Computed values

Task: estimate the harmonic transition-state theory on r²SCAN+rVV10//rev-vdW-DF2 result for Si2H6(ads) → SiH3SiH2(ads) + H(ads) on Mo(110) at a N(CH3)2 precoverage of 4.5 nm⁻² (1.12 nm² surface supercell) (remark: the same calculation in rev-vdW-DF2 missed its lab check on clean surfaces' barriers; the layer rearranges into a higher form than its reference, and a lower one may exist; an adsorbed state may be short-lived; the saddle is mainly another motion than the bond's breaking).
Answer: log10 of the backward rate constant in s⁻¹ (300 °C, per site at unit coverages) -13.1

Task: estimate the CCSD(T)//ωB97X-D3(BJ) result for gaseous AlF3(CO) (name: carbonyltrifluoroaluminium) (remark: not checked against measurements).
Answer: vertical ionization energy 14.67 eV, vertical electron affinity -0.04 eV, adiabatic electron affinity 1.20 eV and anion vertical detachment energy 2.33 eV

Task: estimate the r²SCAN on r²SCAN+rVV10 geometries result for one CO2 molecule in amorphous SiO2 of ordinary density, built by bond switching (at one cell's lowest site, centred 2.97 Å from the nearest atom of the undisturbed glass, closest contact C to O 2.98 Å) (remark: not checked against measurements; the glass is a bond-switching model).
Answer: solution energy (from the free gas, negative if bound) -0.23 eV

Task: estimate the DD-PBE0 + transition-state theory with r²SCAN prefactors result for H interstitial in low-density amorphous InGaZnO4 (5.24 g/cm³) (structure 3, 168 atoms per cell) (remark: a learned potential made the glass; the activation energy is too high, to judge by measurements).
Answer: log10 of the defect's diffusivity in cm²/s (charge +1, at 100 °C) -18.7, log10 of the defect's diffusivity in cm²/s (charge +1, at 200 °C) -15.3, log10 of the defect's diffusivity in cm²/s (charge +1, at 300 °C) -13.0 and log10 of the defect's diffusivity in cm²/s (charge +1, at 400 °C) -11.4

Task: estimate the r²SCAN-D4//ωB97X-D3(BJ) result for the gas-phase dissociative electron attachment e⁻ + IrOF4 → IrF4 + O⁻ (remark: not checked against measurements).
Answer: thermochemical threshold energy at 0 K 1.55 eV

Q: What does transition-state theory on r²SCAN+rVV10 give for one He atom in amorphous organosilicate dielectric (SiCOH) containing one -CH3 group per silicon atom (simulated as Si22C22O33H66) (closest guest–host pair He···H at 2.23 Å, in one cell's bottleneck centred 1.73 Å from the nearest atom of the glass without the guest) (remark: not checked against measurements; the glass is a bond-switching model; uncertain by an order of magnitude or more; a real film may be far more permeable)?
A: The log10 of the permeability in mol/(m s Pa) (that cell's, dilute gas, 25 °C) is -14.0, the log10 of the permeability in mol/(m s Pa) (that cell's, dilute gas, 200 °C) is -13.4 and the log10 of the permeability in mol/(m s Pa) (that cell's, dilute gas, 400 °C) is -13.1.

Task: estimate the rev-vdW-DF2//r²SCAN+rVV10 result for the reaction O-H* + Hf(NMe2)4 → O-Hf(NMe2)3* + HNMe2 (Hf(NMe2)4 = tetrakis(dimethylamido)hafnium) at a full inhibitor layer of hexamethyldisilazane (bound by SiMe3(NHSiMe3) + H* → SiC3H9* + SiC3H11N; 2.5 per nm²), less one molecule per cell, on amorphous HfO2 with 6.7 OH/nm² (1.19 nm² surface unit cell) (remark: not checked against measurements; from a constrained structure, not a true saddle; one patch of a glass that a learned potential made; the top may be a constrained point on the way into the layer).
Answer: transition-state energy (relative to the separated reactants) -0.60 eV and shift of the transition-state energy by the inhibitor (inhibited less uninhibited surface, each at its best site) 1.07 eV

Q: What does rev-vdW-DF2 give for HI adsorbed on Ru(0001) (remark: this method missed its lab check; some starts fell apart, so it may be short-lived)?
A: The adsorption energy (negative if bound) is -0.78 eV.

Q: What does ωB97M-V//r²SCAN+rVV10 give for ClF3 on Si(100)-(2×1) bearing an OH–H pair on every dimer in the same-side (non-alternating) arrangement along the row (undissociated, 0.85 molecules/nm²) (remark: not checked against measurements; at best metastable, as a reacted form is lower in r2SCAN+rVV10)?
A: The adsorption energy (negative if bound) is -0.45 eV.

Q: What does ωB97X-D3(BJ) give for gaseous Zr(NH2)⁻ (triplet, anion of: amidozirconium)?
A: The Hirshfeld charge on the Zr atom is -0.66 e, the Hirshfeld charge on the amido ligand is -0.34 e, the Hirshfeld spin population on the Zr atom is 1.96 and the Hirshfeld spin population on the amido ligand is 0.04.

Task: estimate the DFT (PBEsol) result for single-layer Ga2Se3 with an α-In2Se3-type structure (at -2% biaxial strain, in a form that is polar, but stacked as AbBaC, on the polar form's lattice) (remark: not checked against measurements; the gap closes away from the polar form, so it's sensitive to the k-mesh).
Answer: energy relative to the polar form 16.53 meV per 5-atom cell

Q: What does PBEsol on HSE06 geometries give for interstitial H (charge -1; 8.5 Å into the Si0.75Ge0.25 from the interface; nearest its centre are H at 0.0 Å, Si at 1.6 Å and Si at 2.4 Å) in a stack of SiO2/strained-Si0.75Ge0.25(110) (in-plane lattice constant of Si) (remark: atoms' shifts narrowly missed their lab check; one small model of the interface)?
A: The initial-state Si 2p binding-energy shift caused by the defect (one atom 1.6 Å from the defect's centre) is -0.45 eV, the initial-state Si 2p binding-energy shift caused by the defect (one atom 2.4 Å from the defect's centre) is -0.31 eV, the initial-state Si 2p binding-energy shift caused by the defect (mean over 2 atoms 2.5 Å from the defect's centre) is -0.32 eV, the initial-state Si 2p binding-energy shift caused by the defect (one atom 2.6 Å from the defect's centre) is -0.46 eV, the initial-state Si 2p binding-energy shift caused by the defect (mean over 2 atoms 2.7 Å from the defect's centre) is -0.42 eV and the initial-state Si 2p binding-energy shift caused by the defect (one atom 2.8 Å from the defect's centre) is -0.25 eV.